Computed values

alpha-WSi2, (001) slab, outermost layer Si, subsurface W by r²SCAN => E_surf 2.7 J/m^2
tetragonal NbRuO4 [I41md, tetragonal], (110) slab, outermost layer 2 O, subsurface RuNb by r²SCAN => E_surf 1.4 J/m^2
Ga2Al4O9 [P-3c1], (10-11) surface, ending in 3 O over GaAl2 by r²SCAN => E_surf 2.1 J/m^2
tetragonal ordered BeSe0.5S0.5 [I-42d, tetragonal], (102) slab, outermost layer Be2SeS, subsurface Be2SeS by r²SCAN => E_surf 0.6 J/m^2
Zr2PS2 [R-3m], (0001) surface, ending in S over Zr by r2SCAN+rVV10 => E_surf 0.2 J/m^2
monoclinic SnHgCu2Te2Se2 [C2, monoclinic], (001) slab, outermost layer half a layer of Hg, subsurface Te by r2SCAN+rVV10 => E_surf 0.5 J/m^2
hexagonal ZrAl2Er2Ba5O13 [P63/mmc, hexagonal], (0001) slab, outermost layer half a layer of BaO, subsurface Al by r²SCAN => E_surf 1.1 J/m^2
monoclinic Fe2Ca2Si2C [C2/m, monoclinic], (20-1) slab, outermost layer Si, subsurface Fe by r²SCAN => E_surf 1.6 J/m^2
orthorhombic ZnIr4B3 [Pmmm, orthorhombic], (001) slab, outermost layer half a layer of Zn, subsurface Ir, B and Ir by r²SCAN => E_surf 1.5 J/m^2
6H-MoCr2Ba3O9, (11-20) slab, outermost layer 2 O, subsurface O by r2SCAN+U => E_surf 1.2 J/m^2
tetragonal ordered BeTe0.75Se0.25 [P-4m2, tetragonal], (114) slab, outermost layer Be4Te3Se, subsurface Be4Te3Se by r²SCAN => E_surf 0.4 J/m^2
Ba9La2S12 [C2/m], (110) surface, ending in S over Ba, S, Ba, S and Ba by r2SCAN+rVV10 => E_surf 0.7 J/m^2
tetragonal AlMg2AgSe4 [I-42m, tetragonal], (101) slab, outermost layer half a layer of Ag, subsurface Se by r2SCAN+rVV10 => E_surf 0.6 J/m^2
monoclinic CsNS2O4F2 [P21/c, monoclinic], (10-1) slab, outermost layer O, subsurface N by r²SCAN => E_surf 0.1 J/m^2
trigonal AuMg3 [P-3c1, trigonal], (10-10) slab, outermost layer Mg, subsurface MgAu by r²SCAN => E_surf 0.9 J/m^2
orthorhombic AlZn2La [Cmcm, orthorhombic], (110) slab, outermost layer 2 Zn, subsurface Al by r²SCAN => E_surf 1.3 J/m^2
rhombohedral Sn4AuRh2 [R-3m, rhombohedral], (0001) slab, outermost layer Sn, subsurface Rh by r²SCAN => E_surf 0.9 J/m^2
γ-SnCu3, (111) slab, outermost layer half a layer of Cu, subsurface Cu and Sn by r²SCAN => E_surf 1.0 J/m^2
rhombohedral ordered MgSe0.5S0.5 [R-3m, rhombohedral], (10-11) slab, outermost layer half a layer of S, subsurface Mg by r²SCAN => E_surf 0.8 J/m^2
monoclinic HgMg2Te3 [Cc, monoclinic], (010) slab, outermost layer MgHgTe2, subsurface Mg2Te2 by r2SCAN+rVV10 => E_surf 0.4 J/m^2
monoclinic ZrSe2S [P21/m, monoclinic], (100) slab, outermost layer Se, subsurface Zr by r2SCAN+rVV10 => E_surf 0.4 J/m^2
SnMo6Se8 [R-3], (10-11) surface, ending in half a plane of Sn over Se by r²SCAN => E_surf 0.3 J/m^2
Gd4B3C4 [P2/m], (11-1) surface, ending in GdBC over Gd2BC2 by r²SCAN => E_surf 1.1 J/m^2
hexagonal Ba3BO3P [P63/mmc, hexagonal], (11-24) slab, outermost layer O, subsurface Ba by r²SCAN (remark: The ionisation energy lies outside the usual range, so it may be wrong) => E_surf 0.7 J/m^2